{"formula": "InGaZnO₄ (R3m) containing 3.1×10²¹ cm⁻³ of Sb_Zn defects (25% of Zn sites)", "case": "crystal with distinct Ga and Zn layers, neutral supercell doping, frozen undoped r2SCAN lattice, site point group 1, scalar-relativistic (no SOC)", "xc": "LAK on r2SCAN geometries", "remark": "not checked against measurements; the host is distorted throughout the cell; another form is close in energy, and other methods may prefer it; the valence band edge is ill-defined", "Sb p level center in the CB above the VBM [eV]": 4.50, "bottom of the Sb p level in the conduction band (above the valence band edge) [eV]": 4.01, "top of the Sb p-like level in the CB relative to the VBM [eV]": 4.92, "fractional occupation of the Sb p level in the CB [%]": 0.0, "share on Sb of the Sb p level in the conduction band [%]": 41}